Computed values

Q: What does r2SCAN+D4 give for Ga2ZrI6(0001) surface (space group R-3)?
A: The γ_surf is 0.08 J/m².

Q: What does DFT-r2SCAN give for SmFe6Ga6(010) surface (space group Immm)?
A: The γ_surf is 1.55 J/m².

Q: What does DFT-r2SCAN give for the (100) surface of Be8Sn7SiAs12P4 (space group P1) (remark: perhaps lowered by a distortion)?
A: The γ_surf is 0.95 J/m².

Q: What does DFT-r2SCAN give for CuAsO4(11-1) surface (space group C2/c)?
A: The γ_surf is 0.50 J/m².

Task: estimate the DFT-r2SCAN result for KCuSn3(105) surface (space group I4mm).
Answer: γ_surf 0.48 J/m²

Task: estimate the DFT-r2SCAN result for the (210) surface of pyrite-type ZnSe2 (space group Pa-3).
Answer: γ_surf 0.26 J/m²

Q: What does r2SCAN+rVV10 give for a (11-21)-oriented surface of gallium iodate (Ga(IO3)3) (space group P63)?
A: The γ_surf is 0.80 J/m².

Task: estimate the DFT-r2SCAN result for Mn3Fe9Co(01-2) surface (space group P1).
Answer: γ_surf 2.38 J/m²

Task: estimate the r2SCAN+rVV10 result for Zr2N(101) surface (space group P42/mnm).
Answer: γ_surf 2.55 J/m²

Q: What does DFT-r2SCAN give for TiTa6W5(001) surface (space group Immm)?
A: The γ_surf is 2.89 J/m².

Task: estimate the DFT-PBEsol result for Sc2Zr3N4(10-14) surface (space group P-3m1).
Answer: γ_surf 1.68 J/m²

Task: estimate the DFT-r2SCAN result for Ce3FeC3(001) surface (space group Cmcm).
Answer: γ_surf 1.09 J/m²

Q: What does DFT-r2SCAN give for TiTaAlC(10-11) surface (space group P-3m1)?
A: The γ_surf is 2.40 J/m².

Task: estimate the DFT-r2SCAN result for CeMoN2(011) surface (space group Pnma).
Answer: γ_surf 1.78 J/m²

Task: estimate the r2SCAN+rVV10 result for α-strontium cyanamide(111) surface (space group Pnma).
Answer: γ_surf 0.69 J/m²

Q: What does DFT-r2SCAN give for MgNi4O6(001) surface (space group Cmcm)?
A: The γ_surf is 1.33 J/m².